DFT results

monoclinic Cd7ClHOS6Se2Zn2 in P21/m, no. 11 | HSE06+D3 | volume per atom 22.4 Å³/atom
orthorhombic AsNa2O6Sb in Imma, no. 74 | r2SCAN | volume per atom 12.2 Å³/atom
monoclinic Ti2ZnN (titanium zinc nitride) in C2/m, no. 12, (001)-oriented surface | r2SCAN | work function φ 4.44 eV
monoclinic Lu3C2 (lutetium carbide) in C2/m, no. 12, (40-1)-oriented surface | r2SCAN | surface energy γ 1.33 J m-2
rhombohedral copper(III) fluoride (CuF3) in R-3c, no. 167 | r2SCAN | ΔHf -1.66 eV per atom
Mg2PtAl in P63/mmc | r2SCAN | shear elastic modulus 56 GPa | modulus of elasticity 142 GPa
orthorhombic GeHgLi2Se4 in Pna21, no. 33 | r²SCAN+rVV10 | volume per atom 24.6 Å³/atom
monoclinic Co2CuHO4 in P21/m, no. 11 | r²SCAN+U | computed bandgap energy 1.88 eV
cubic Cu4Si (copper silicide) in P213, no. 198 | r2SCAN | volume per atom 11.7 Å³/atom
hexagonal LaCuSb (lanthanum copper antimonide) in P63/mmc, no. 194, (0001)-oriented surface | r2SCAN | work function φ 1.99 eV
monoclinic pentavanadium octasulfide (V5S8) in C2/m, no. 12, (100)-oriented surface | r2SCAN (remark: on the second side of (100), O next to V, H to S) | dissociative adsorption barrier of gas-phase H2O (r2SCAN) 0.02 eV | r2SCAN activation energy for dissociation of adsorbed H2O 0.99 eV | transition-state (TS) energy for H2O splitting at the r2SCAN level 0.02 eV | dissociative chemisorption energy of H2O with fragments on neighbouring sites at the r²SCAN level -0.60 eV
orthorhombic MnCoP (manganese cobalt phosphide) in Pnma, no. 62, (100)-oriented surface | r2SCAN | work function φ 3.62 eV
tetragonal SrAl3Ge (strontium aluminum germanide) in P4/mmm, no. 123 | r2SCAN | mass density 3.67 g/cm³ | E_hull (compound itself excluded from the hull) 80 meV per atom | cohesive energy (E_coh) 3.59 eV per atom | electronic DOS g(EF) 0.32 per eV per atom
orthorhombic Re5PtB (rhenium platinum boride) in Cmcm, no. 63, (013)-oriented surface | r2SCAN | surface energy γ 3.03 J m-2
Na2LiBiO4 in P2/c | an optimally tuned hybrid (PBE-based, with a spin-orbit correction) | computed energy difference ΔEg between the smallest direct and fundamental band gaps using the optimally tuned (OT) hybrid 0.14 eV
hexagonal AsCe2O2 in P63/mmc, no. 194, He_i | r2SCAN | binding energy of an extra helium atom to the host lattice -0.65 eV | excess volume of the cell with one added He atom over the pristine cell 2.2 Å3 | M_tot(host cell + one He atom) − M_tot(host cell) 0.06 Bohr magnetons